Calculated properties

| Crystal | Space group | Theory | Formation energy per atom [eV/atom] |
|---|---|---|---|
| GdB4 | P4/mbm | r²SCAN | -0.65 |
| Fe1 Pt5 | C2/m | r²SCAN | -0.19 |